DFT results

CaF2-type PtGa₂; r2SCAN; bulk modulus K 135 GPa
gallium(III) arsenate in P2/c; r2SCAN+rVV10; bulk modulus K 239 GPa
NbVC2 in R-3m; r2SCAN; shear modulus 214 GPa; elastic modulus 513 GPa
Pd2TaGa in Fm-3m, (110) surface; r2SCAN; work function 4.59 eV
cesium silver hafnium telluride CsAgHfTe₃ in Cmcm; r2SCAN+rVV10; magnetic moment per atom 0.00 μ_B/atom
TiWSiO₄(PO₄)₂ in P-1; r2SCAN+U+rVV10; crystal density 3.72 g cm⁻³; energy above the lowest-energy combination of other phases 44 meV per atom
2H-niobium(IV) telluride in P6₃/mmc; r2SCAN+rVV10; crystal density 7.02 g cm⁻³; E_coh per atom 4.47 eV/atom; density of states at the Fermi energy 0.471 per eV per atom [measured: NbTe2 (C2/m): density = 7.6 g/cm³]
lead fluoride iodide in P4/nmm, (0 0 1) surface plane; r2SCAN+rVV10; valence band maximum below the vacuum level 6.69 eV
magnesium titanium oxide Mg₆TiO₈ in Fm-3m, (1 0 0) surface plane; r2SCAN; E_surf 1.06 J/m²
calcium beryllium nitride CaBe₅N₄ in I-4, neutral V_N center; r2SCAN; net magnetic moment of the vacancy supercell relative to the pristine supercell 0.00 μ_B
Co₄SiP₃ in Pm, (1 0 -1) surface plane; r2SCAN (remark: on the Si side of (10−1), next to Co); r2SCAN H₂* dissociation barrier 0.00 eV
AlB2-type ScZn₂, (11-20) surface plane, slab: large; BEEF-vdW, on RPBE's structures; Cl adsorption energy (BEEF-vdW) -2.59 eV; OH adsorption energy (BEEF-vdW) -2.23 eV; ΔΔE_ads(Cl − OH) from DFT with BEEF-vdW -0.36 eV
copper platinum oxide CuPt₂O₃ in Cccm; r2SCAN; magnetic moment per atom 0.00 μ_B/atom
W2O3 in R-3c; r2SCAN+U; average volume per atom 11.7 Å3/atom
Zn8Ge6IrTaO24 in P-1; r2SCANh; calculated energy gap 1.92 eV
cadmium beryllium telluride CdBe₄Te₅ in Imm2; DD-RSH-CAM with spin-orbit coupling; calculated difference between the lowest direct and fundamental band gaps (E_dir − Eg) in DD-RSH-CAM 0.11 eV